Relaxed structures from a DFT study of interstitial O near the interface of amorphous ZrO2 on amorphous Al2O3

They can include metastable forms and reference structures, such as a clean host or a free molecule. Learned potentials proposed many of the starting structures, and made any amorphous part.

A periodic cell (Al52O159Zr40, charge -1, net moment 1 μB), relaxed in r2SCAN:
251
Lattice="11 0 0 0 11 0 0 0 23.5601" pbc="T T T"
Al 1.233 1.658 0.02
O 0.688 4.595 0.13
Zr 10.915 6.627 0.09
Al 3.201 7.225 0.094
Zr 4.638 2.245 0.416
O 7.029 7.233 0.492
Zr 1.161 9.652 0.462
O 2.384 0.289 0.618
O 9.701 3.023 0.567
O 3.627 5.51 0.565
Zr 8.201 1.726 0.794
O 10.046 8.296 1.039
Zr 7.994 8.906 1.057
Zr 4.485 10.009 1.063
O 1.619 7.656 1.257
O 4.34 7.814 1.438
O 8.568 10.905 1.524
O 7.364 4.994 1.625
O 0.973 2.083 1.784
O 6.295 9.806 1.802
Zr 5.303 5.844 1.876
O 4.418 1.093 2.022
O 4.97 3.704 1.965
O 10.145 5.892 2.112
Zr 10.993 3.897 2.178
O 0.706 9.888 2.493
O 7.02 1.651 2.624
O 3.291 9.908 2.709
Zr 2.124 0.685 2.829
Zr 10.616 8.122 3.046
O 1.594 4.436 3.113
O 8.495 8.929 3.133
Zr 2.927 7.97 3.252
Zr 8.276 5.373 3.388
O 3.916 6.192 3.383
O 6.626 6.734 3.385
Zr 7.452 10.797 3.463
Zr 5.237 2.435 3.569
O 9.499 3.651 3.603
O 1.207 7.116 3.938
O 9.108 0.764 4.221
O 3.357 1.644 4.158
O 6.942 3.938 4.221
O 9.39 6.982 4.414
O 1.028 0.808 4.535
O 6.051 9.579 4.474
Zr 2.682 5.032 4.633
O 4.431 3.963 4.681
Zr 7.46 7.965 4.878
Zr 8.37 2.529 5.021
O 10.89 9.001 5.002
O 6.5 1.467 5.173
O 3.416 8.423 5.157
Zr 10.439 10.87 5.533
O 8.455 9.716 5.642
O 1.846 3.427 5.672
O 7.517 5.996 5.712
Zr 2.388 1.447 6.029
Zr 5.831 4.774 5.987
Zr 10.909 7.17 6.042
Zr 4.783 9.457 6.147
O 1.598 5.946 6.178
O 4.185 0.423 6.297
O 10.058 2.016 6.297
O 10.186 5.197 6.303
O 4.158 5.935 6.462
O 7.706 3.482 6.717
O 6.512 8.324 6.679
O 1.348 10.886 6.816
O 4.85 3.263 7.181
Zr 0.729 4.147 7.211
Zr 5.792 1.438 7.406
Zr 8.488 5.274 7.546
O 1.097 8.102 7.463
O 7.814 0.829 7.646
Zr 7.831 9.711 7.578
O 9.951 10.481 7.58
Zr 2.873 6.922 7.702
O 9.36 7.358 7.655
O 1.566 2.353 7.933
O 5.845 10.386 7.936
O 6.42 5.312 7.988
O 3.765 8.761 7.982
Zr 9.577 1.636 8.26
O 10.002 3.765 8.443
Zr 0.765 9.883 8.461
O 1.538 5.462 8.559
O 3.978 1.03 8.881
Zr 5.087 4.223 9.022
O 6.182 2.433 9.216
O 4.095 6.072 9.425
O 0.023 0.758 9.535
O 8.422 9.322 9.505
Zr 4.323 10.078 9.538
O 8.598 5.611 9.58
Zr 2.247 1.788 9.794
O 3.214 3.659 9.8
O 2.205 10.44 9.843
Zr 9.485 7.471 9.903
O 8.943 2.184 10.132
O 0.078 8.725 10.059
O 5.806 8.516 10.153
O 2.304 7.426 10.295
Zr 2.115 5.348 10.51
O 0.823 3.706 10.637
Zr 9.613 4.071 10.617
O 5.843 10.976 10.688
Zr 5.629 1.913 11.115
O 5.597 4.067 11.066
O 10.678 6.076 11.08
Zr 4.494 7.291 11.073
Zr 7.295 9.629 11.188
Zr 10.186 0.861 11.471
O 3.714 1.599 11.466
O 3.701 9.138 11.46
O 8.476 7.864 11.597
Zr 1.579 8.968 11.581
O 1.292 1.438 11.771
O 8.214 0.359 11.935
O 8.245 4.461 12.133
O 3.278 5.921 12.199
O 6.192 6.587 12.196
O 10.182 2.742 12.281
Al 6.528 4.855 12.268
O 10.942 10.108 12.296
Al 0.892 3.175 12.367
Al 2.741 1.217 12.923
Al 10.797 6.287 12.86
O 6.453 2.102 12.953
O 1.155 7.463 13.023
Al 7.577 7.36 13.117
O 0.721 4.796 13.179
O 6.988 9.112 13.167
O 2.113 10.455 13.385
Al 8.098 1.339 13.52
O 2.23 2.895 13.545
O 9.128 6.309 13.666
Al 2.772 6.58 13.805
O 4.229 0.638 13.857
O 9.811 0.74 13.853
O 6.627 4.643 14.025
Al 8.412 4.551 14.114
O 3.567 8.182 14.13
Al 0.315 10.665 14.054
Al 5.612 1.519 14.434
Al 3.571 9.996 14.427
O 8.63 2.819 14.454
O 7.031 0.46 14.722
O 4.397 5.881 14.667
Al 1.538 4.052 14.839
Al 6.865 9.691 14.842
O 6.792 7.322 14.893
O 0.853 1.174 15.071
Al 10.212 2.107 15.08
O 1.966 5.792 15.233
Al 4.926 7.546 15.186
Al 5.419 4.631 15.294
O 10.822 3.815 15.43
O 5.192 9.487 15.429
O 10.809 9.618 15.379
O 5.212 2.85 15.53
O 8.23 9.169 15.834
O 8.41 5.196 15.944
O 3.005 10.704 15.955
Al 8.198 7.296 16.087
Al 2.178 1.274 16.234
O 2.372 3.138 16.174
O 9.979 7.056 16.342
O 9.626 1.21 16.496
Al 9.322 10.41 16.545
Al 10.206 5.145 16.571
Al 0.049 8.434 16.667
O 4.344 7.406 16.853
O 5.859 4.872 17.047
Al 2.208 6.185 16.98
Al 4.348 10.256 17.155
O 5.221 0.742 17.27
Al 5.471 2.404 17.294
O 1.618 7.865 17.305
O 7.219 2.786 17.514
Al 7.645 4.571 17.474
O 0.685 5.409 17.485
O 7.336 7.159 17.662
Al 8.511 1.633 17.767
O 10.367 9.697 17.8
O 8.027 10.95 17.82
O 2.457 1.49 17.944
Al 2.524 3.335 17.967
O 9.526 4.232 18.027
O 3.18 5.148 18.045
Al 5.615 7.641 18.012
O 5.587 9.372 18.226
O 2.99 10.027 18.395
O 4.392 3.141 18.563
Al 4.896 4.962 18.62
Al 2.134 8.606 18.843
Al 6.981 10.162 18.956
O 1.123 3.482 19.121
Al 0.091 4.977 19.16
O 7.573 5.037 19.21
O 9.12 2.012 19.348
O 9.739 6.647 19.303
O 5.3 6.574 19.352
Al 7.993 6.863 19.407
Al 10.71 10.317 19.445
Al 2.704 0.468 19.458
O 7.766 8.768 19.722
O 0.889 0.556 19.803
Al 8.773 3.781 19.774
O 0.632 8.851 19.753
O 1.138 6.179 20.045
O 3.044 7.925 20.156
O 6.73 0.391 20.286
Al 0.998 2.263 20.399
O 5.303 4.427 20.442
Al 10.89 7.386 20.354
O 2.752 1.997 20.459
Al 3.942 3.233 20.63
O 9.483 10.755 20.595
O 10.195 4.263 20.716
Al 8.308 1.206 20.771
O 3.776 10.63 20.751
Al 2.637 6.343 20.991
O 7.827 2.991 21.085
Al 5.664 6.072 21.184
O 7.264 6.878 21.152
Al 5.306 0.245 21.447
O 2.939 4.571 21.376
Al 7.299 8.625 21.434
Al 3.973 8.868 21.386
O 5.044 2.224 21.622
O 5.694 9.32 21.639
Al 6.374 3.43 21.871
O 4.285 6.97 21.942
O 10.213 7.387 21.946
O 0.47 2.487 22.087
O 0.127 9.25 22.326
Al 9.736 10.509 22.365
O 8.547 0.932 22.52
Al 10.303 3.854 22.552
O 6.277 5.04 22.619
O 1.837 6.532 22.6
O 8.341 9.346 22.65
O 9.295 5.333 23.04
Al 2.44 4.601 23.133
O 3.152 9.008 23.06
O 5.138 0.331 23.223
O 10.989 0.3 23.431
O 6.609 2.669 23.527
O 2.763 2.852 23.458
Al 7.656 5.663 23.541

A periodic cell (Al52O159Zr40), relaxed in r2SCAN:
251
Lattice="11 0 0 0 11 0 0 0 23.5601" pbc="T T T"
O 0.708 4.55 0.149
Al 3.223 7.194 0.082
Zr 10.974 6.563 0.209
Zr 4.647 2.237 0.421
O 9.655 3.075 0.531
O 7.037 7.234 0.504
Zr 1.162 9.616 0.503
O 2.381 0.245 0.623
O 3.644 5.478 0.554
Zr 8.185 1.74 0.792
O 10.068 8.273 1.046
Zr 8.002 8.909 1.069
Zr 4.489 9.992 1.057
O 1.627 7.621 1.266
O 4.355 7.797 1.419
O 8.596 10.907 1.485
O 7.431 4.99 1.602
O 0.92 2.01 1.732
O 6.304 9.81 1.798
Zr 5.334 5.826 1.859
O 4.399 1.082 2.021
O 5.003 3.694 1.963
O 10.225 5.867 2.102
Zr 0.01 3.828 2.189
O 0.711 9.883 2.467
O 7.009 1.631 2.591
O 3.289 9.884 2.699
Zr 2.144 0.675 2.824
O 1.614 4.37 3.106
Zr 10.627 8.098 3.071
O 8.503 8.928 3.131
Zr 2.965 7.941 3.268
Zr 8.271 5.344 3.405
O 3.935 6.16 3.366
O 6.636 6.712 3.371
Zr 7.451 10.796 3.471
Zr 5.243 2.421 3.574
O 9.508 3.626 3.6
O 1.237 7.095 3.918
O 9.118 0.747 4.21
O 3.362 1.635 4.157
O 6.951 3.918 4.217
O 9.399 6.956 4.396
O 1.036 0.79 4.519
O 6.059 9.563 4.469
Zr 2.687 5.013 4.633
O 4.436 3.945 4.68
Zr 7.463 7.956 4.876
Zr 8.384 2.508 5.032
O 10.903 8.978 4.993
O 6.523 1.432 5.134
O 3.437 8.4 5.162
Zr 10.448 10.855 5.534
O 8.471 9.693 5.641
O 1.853 3.415 5.672
O 7.523 5.98 5.698
Zr 2.392 1.431 6.032
Zr 5.829 4.767 5.99
Zr 10.9 7.155 6.07
O 1.595 5.935 6.173
Zr 4.794 9.448 6.158
O 4.194 0.415 6.292
O 10.064 1.992 6.293
O 10.188 5.178 6.299
O 4.154 5.918 6.453
O 7.709 3.464 6.717
O 6.521 8.311 6.675
O 1.347 10.87 6.804
O 4.861 3.252 7.179
Zr 0.736 4.135 7.215
Zr 5.791 1.426 7.427
Zr 8.491 5.254 7.548
O 1.103 8.095 7.463
O 7.817 0.819 7.639
O 9.372 7.338 7.649
Zr 7.839 9.702 7.58
O 9.956 10.469 7.578
Zr 2.875 6.913 7.7
O 1.569 2.336 7.929
O 5.851 10.37 7.935
O 6.423 5.305 7.979
O 3.769 8.752 7.978
Zr 9.581 1.625 8.265
O 10.007 3.751 8.44
Zr 0.77 9.877 8.467
O 1.536 5.457 8.555
O 3.988 1.018 8.875
Zr 5.091 4.217 9.026
O 6.189 2.425 9.219
O 4.1 6.065 9.422
O 0.026 0.747 9.534
O 8.422 9.305 9.502
Zr 4.327 10.065 9.544
O 8.601 5.6 9.577
Zr 2.254 1.781 9.796
O 3.217 3.652 9.786
O 2.211 10.436 9.842
Zr 9.487 7.458 9.913
O 8.944 2.174 10.132
O 0.08 8.717 10.056
O 5.806 8.509 10.155
O 2.306 7.419 10.289
Zr 2.12 5.342 10.506
O 0.829 3.702 10.64
Zr 9.614 4.061 10.623
O 5.848 10.969 10.684
Zr 5.639 1.904 11.12
O 5.599 4.058 11.067
O 10.675 6.067 11.088
Zr 4.498 7.282 11.076
Zr 7.298 9.622 11.191
Zr 10.19 0.853 11.473
O 3.72 1.6 11.46
O 3.702 9.129 11.462
O 8.478 7.856 11.602
Zr 1.581 8.958 11.583
O 1.299 1.433 11.769
O 8.219 0.349 11.938
O 8.249 4.456 12.138
O 3.274 5.916 12.198
O 6.192 6.575 12.199
O 10.186 2.735 12.28
Al 6.529 4.844 12.274
O 10.95 10.102 12.295
Al 0.897 3.169 12.37
Al 2.75 1.213 12.919
Al 10.796 6.28 12.867
O 6.467 2.103 12.953
O 1.155 7.456 13.025
Al 7.573 7.352 13.12
O 0.718 4.788 13.192
O 6.98 9.103 13.166
O 2.118 10.456 13.391
Al 8.108 1.333 13.524
O 2.234 2.889 13.549
O 9.126 6.306 13.677
O 4.246 0.627 13.838
Al 2.768 6.577 13.804
O 9.819 0.737 13.854
O 6.627 4.631 14.033
Al 8.412 4.545 14.12
O 3.567 8.178 14.134
Al 0.323 10.665 14.054
Al 5.621 1.515 14.424
Al 3.579 9.995 14.425
O 8.639 2.815 14.459
O 7.034 0.453 14.725
O 4.393 5.867 14.662
Al 1.539 4.056 14.841
Al 6.862 9.683 14.841
O 6.785 7.313 14.895
O 0.855 1.175 15.078
Al 10.218 2.105 15.086
O 1.964 5.797 15.24
Al 4.921 7.531 15.185
Al 5.41 4.615 15.294
O 5.191 9.48 15.441
O 10.812 9.615 15.373
O 5.212 2.829 15.541
O 10.828 3.813 15.45
O 8.23 9.159 15.828
O 8.416 5.191 15.952
O 3.031 10.735 15.95
Al 8.197 7.289 16.083
Al 2.184 1.29 16.231
O 2.383 3.152 16.177
O 9.978 7.053 16.357
O 9.627 1.201 16.497
Al 9.321 10.402 16.533
Al 10.217 5.151 16.578
Al 0.053 8.429 16.654
O 4.322 7.371 16.852
Al 2.233 6.194 16.983
O 5.847 4.859 17.051
Al 4.355 10.273 17.153
O 5.249 0.74 17.346
Al 5.48 2.407 17.309
O 1.618 7.87 17.309
O 7.23 2.795 17.518
Al 7.637 4.585 17.474
O 0.695 5.426 17.503
O 7.325 7.146 17.655
Al 8.505 1.622 17.76
O 10.361 9.682 17.792
O 8.025 10.939 17.818
O 2.464 1.499 17.942
Al 2.528 3.342 17.969
Al 5.602 7.63 18
O 9.542 4.265 18.057
O 3.18 5.151 18.075
O 5.564 9.356 18.213
O 2.992 10.037 18.387
O 4.395 3.143 18.587
Al 4.902 4.962 18.634
Al 2.146 8.618 18.832
Al 6.944 10.172 18.935
O 1.128 3.474 19.124
Al 0.092 4.948 19.16
O 7.557 5.038 19.213
O 9.117 2.009 19.34
Al 2.697 0.472 19.45
O 5.319 6.578 19.362
O 9.684 6.681 19.392
Al 7.941 6.873 19.414
Al 10.697 10.331 19.415
O 7.702 8.768 19.717
O 0.876 0.561 19.787
Al 8.764 3.781 19.767
O 0.646 8.879 19.755
O 1.103 6.161 20.08
O 3.025 7.904 20.154
O 6.713 0.38 20.291
Al 10.909 7.41 20.311
Al 0.992 2.256 20.398
O 2.743 1.984 20.469
O 5.298 4.431 20.465
Al 3.94 3.219 20.615
O 9.463 10.735 20.573
O 10.191 4.245 20.718
Al 8.288 1.211 20.754
O 3.75 10.619 20.754
Al 2.627 6.319 20.995
O 7.812 2.99 21.069
Al 5.665 6.071 21.201
O 7.261 6.887 21.182
Al 5.281 0.248 21.445
O 2.928 4.55 21.372
Al 7.253 8.639 21.429
Al 3.944 8.864 21.384
O 5.038 2.215 21.614
O 5.655 9.318 21.666
Al 6.363 3.434 21.86
O 4.272 6.957 21.946
O 10.429 7.736 22.014
O 0.465 2.474 22.089
O 10.981 9.067 22.297
Al 9.665 10.513 22.336
O 8.551 0.945 22.505
Al 10.316 3.859 22.54
O 6.308 5.041 22.628
O 1.831 6.499 22.614
O 8.32 9.331 22.639
O 9.367 5.46 22.969
Al 2.454 4.563 23.133
O 3.112 8.981 23.057
O 5.123 0.327 23.225
O 0.066 0.175 23.259
Al 1.252 1.606 23.534
O 6.604 2.661 23.508
O 2.765 2.812 23.455
Al 7.697 5.69 23.52

A periodic cell (Al52O159Zr40), relaxed in r2SCAN:
251
Lattice="11 0 0 0 11 0 0 0 23.5601" pbc="T T T"
Al 1.329 1.688 0.024
O 0.705 4.519 0.128
Zr 10.969 6.566 0.101
Al 3.295 7.167 0.076
Zr 4.655 2.25 0.431
O 7.151 7.248 0.495
Zr 1.176 9.498 0.524
O 2.292 0.227 0.58
O 9.66 3.027 0.559
O 3.708 5.447 0.561
Zr 8.143 1.764 0.81
O 10.181 8.364 1.026
Zr 4.532 9.978 1.039
Zr 8.072 8.914 1.063
O 1.69 7.601 1.267
O 4.41 7.77 1.417
O 8.592 10.938 1.475
O 7.402 4.972 1.616
O 0.932 2.032 1.756
O 6.344 9.795 1.769
Zr 5.336 5.789 1.891
O 4.37 1.065 2.003
O 4.991 3.669 1.997
O 10.164 5.901 2.12
Zr 10.995 3.869 2.19
O 0.759 9.855 2.503
O 6.975 1.621 2.588
O 3.305 9.864 2.642
Zr 2.118 0.635 2.814
O 1.601 4.394 3.103
Zr 10.643 8.063 3.078
O 8.532 8.923 3.118
Zr 2.98 7.932 3.251
Zr 8.276 5.355 3.412
O 3.945 6.149 3.388
O 6.648 6.72 3.377
Zr 7.456 10.79 3.468
Zr 5.216 2.395 3.598
O 9.501 3.63 3.604
O 1.258 7.077 3.913
O 9.109 0.753 4.204
O 3.344 1.598 4.151
O 6.94 3.919 4.227
O 9.397 6.962 4.422
O 1.018 0.784 4.514
O 6.063 9.567 4.456
Zr 2.67 5.019 4.644
O 4.414 3.925 4.697
Zr 7.464 7.956 4.879
Zr 8.374 2.513 5.039
O 10.906 8.966 5
O 6.518 1.429 5.141
O 3.437 8.433 5.137
Zr 10.439 10.848 5.532
O 8.466 9.7 5.635
O 1.833 3.413 5.667
O 7.515 5.981 5.706
Zr 2.375 1.428 6.024
Zr 5.816 4.767 5.992
Zr 10.885 7.158 6.095
O 1.584 5.937 6.186
Zr 4.789 9.457 6.155
O 4.185 0.423 6.301
O 10.054 1.988 6.296
O 10.178 5.177 6.308
O 4.142 5.927 6.448
O 7.7 3.462 6.727
O 6.516 8.319 6.67
O 1.334 10.871 6.803
O 4.856 3.258 7.191
Zr 0.728 4.133 7.222
Zr 5.783 1.431 7.44
O 1.1 8.098 7.477
O 7.809 0.821 7.648
Zr 8.48 5.251 7.553
Zr 7.834 9.707 7.582
O 9.947 10.467 7.58
Zr 2.867 6.915 7.713
O 9.366 7.343 7.654
O 1.568 2.336 7.932
O 5.846 10.373 7.938
O 6.412 5.311 7.981
O 3.767 8.755 7.971
Zr 9.574 1.625 8.27
O 10 3.749 8.445
Zr 0.762 9.883 8.473
O 1.528 5.455 8.563
O 3.991 1.024 8.886
Zr 5.088 4.221 9.036
O 6.188 2.431 9.228
O 4.095 6.069 9.426
O 0.018 0.748 9.539
O 8.413 9.307 9.502
Zr 4.324 10.066 9.545
O 8.595 5.602 9.581
Zr 2.252 1.786 9.801
O 3.212 3.657 9.794
O 2.208 10.442 9.841
Zr 9.48 7.462 9.919
O 8.941 2.176 10.139
O 0.072 8.723 10.062
O 5.801 8.512 10.156
O 2.301 7.425 10.285
Zr 2.113 5.347 10.513
O 0.822 3.707 10.644
Zr 9.609 4.064 10.629
O 5.842 10.971 10.688
Zr 5.633 1.907 11.127
O 5.594 4.062 11.076
O 10.669 6.073 11.091
Zr 4.495 7.286 11.08
Zr 7.293 9.628 11.195
Zr 10.186 0.859 11.481
O 3.715 1.604 11.467
O 3.697 9.133 11.462
O 8.473 7.862 11.606
Zr 1.576 8.964 11.587
O 1.294 1.439 11.773
O 8.213 0.355 11.944
O 8.246 4.463 12.144
O 3.268 5.924 12.199
O 6.188 6.58 12.202
O 10.182 2.742 12.288
Al 6.526 4.848 12.282
O 10.946 10.107 12.302
Al 0.893 3.177 12.375
Al 2.744 1.221 12.927
Al 10.79 6.289 12.87
O 6.462 2.11 12.959
O 1.149 7.465 13.023
Al 7.567 7.358 13.125
O 0.717 4.799 13.194
O 6.972 9.109 13.168
O 2.115 10.46 13.395
Al 8.103 1.339 13.531
O 2.232 2.901 13.55
O 9.122 6.315 13.681
O 4.238 0.637 13.849
Al 2.764 6.585 13.805
O 9.816 0.742 13.857
O 6.625 4.635 14.04
Al 8.411 4.553 14.13
O 3.561 8.185 14.132
Al 0.321 10.669 14.061
Al 5.614 1.524 14.431
Al 3.576 10.002 14.432
O 8.637 2.821 14.464
O 7.028 0.461 14.73
O 4.39 5.874 14.657
Al 1.537 4.073 14.844
Al 6.854 9.691 14.844
O 6.78 7.317 14.898
O 0.856 1.185 15.075
Al 10.22 2.114 15.086
O 1.962 5.817 15.245
Al 4.915 7.539 15.183
Al 5.404 4.624 15.298
O 5.184 9.482 15.44
O 10.814 9.624 15.388
O 5.2 2.838 15.546
O 10.827 3.825 15.454
O 8.229 9.165 15.82
O 8.419 5.201 15.953
O 3.019 10.737 15.958
Al 8.195 7.298 16.082
Al 2.182 1.302 16.232
O 2.379 3.163 16.173
O 9.974 7.063 16.367
O 9.631 1.205 16.495
Al 9.319 10.405 16.534
Al 10.227 5.168 16.585
Al 0.049 8.436 16.674
O 4.306 7.37 16.848
Al 2.252 6.227 16.99
O 5.845 4.881 17.052
Al 4.324 10.282 17.174
O 5.243 0.739 17.346
Al 5.47 2.408 17.31
O 1.608 7.891 17.347
O 7.22 2.814 17.493
Al 7.633 4.605 17.473
O 0.71 5.451 17.501
Al 8.486 1.635 17.733
O 7.326 7.164 17.657
O 10.342 9.677 17.806
O 8.005 10.953 17.795
O 2.478 1.518 17.939
Al 2.522 3.362 17.962
Al 5.592 7.631 17.999
O 9.557 4.309 18.069
O 3.187 5.157 18.067
O 5.538 9.357 18.215
O 2.955 10.049 18.406
O 4.396 3.148 18.594
Al 4.901 4.968 18.633
Al 2.1 8.639 18.884
Al 6.921 10.191 18.916
O 1.142 3.507 19.124
Al 0.117 4.999 19.169
O 7.57 5.067 19.209
O 9.077 2.05 19.309
O 5.297 6.582 19.359
Al 7.974 6.9 19.412
Al 10.663 10.357 19.417
Al 2.658 0.49 19.454
O 9.716 6.708 19.472
O 0.824 0.618 19.727
O 7.687 8.794 19.704
Al 8.784 3.817 19.763
O 0.621 8.934 19.843
O 1.126 6.196 20.09
O 3.021 7.925 20.177
O 6.661 0.417 20.251
Al 0.962 2.288 20.398
O 2.717 1.99 20.482
O 5.311 4.433 20.46
Al 10.922 7.436 20.46
O 9.367 10.786 20.507
Al 3.938 3.213 20.593
Al 8.214 1.275 20.7
O 10.242 4.184 20.73
O 3.736 10.63 20.761
Al 2.653 6.318 20.991
O 7.797 3.04 21.053
Al 5.683 6.079 21.184
O 7.267 6.902 21.159
Al 5.261 0.277 21.438
O 2.948 4.541 21.354
Al 7.248 8.643 21.415
Al 3.951 8.88 21.387
O 5.034 2.225 21.611
O 5.664 9.343 21.68
Al 6.345 3.468 21.847
O 4.304 6.965 21.942
O 0.446 2.374 22.127
O 10.691 7.732 22.14
O 0.341 10.343 22.332
Al 9.514 10.597 22.254
O 8.456 0.995 22.468
Al 10.313 3.816 22.562
O 6.311 5.069 22.623
O 1.922 6.414 22.648
O 8.371 9.306 22.601
O 9.349 5.376 22.98
Al 2.47 4.597 23.121
O 3.136 8.96 23.066
O 5.128 0.348 23.223
O 10.838 0.169 23.518
O 6.589 2.705 23.506
O 2.781 2.84 23.461
Al 7.707 5.663 23.537
